* tetragonal YInOTe2 (P4/nmm, #129): MACE-MPA-0 (machine-learned potential) compression modulus 32 GPa